Calculated properties

| compound | space group | theory | result |
|---|---|---|---|
| (100) Ag4In4WO4(SeO4)7 surface | Cm | r2SCAN | γ_surf 0.39 J m⁻² |
| ZrTiMo | Imma | r2SCAN | elongation of the Wulff polyhedron 1; flatness of the Wulff polyhedron 1.01; percentage of total facet area from the dominant form in the equilibrium morphology 32.6 %; Wulff-averaged surface energy 2.15 J m⁻²; energy of formation of a 5 nm nanocrystal 0.242 eV atom⁻¹; ECS sphericity 0.97 |
| (210) NbIrGe surface | Pnma | r2SCAN | work function 4.64 eV |
| cubic LaTiO3 | - | r2SCAN | bulk modulus B_0 200 GPa |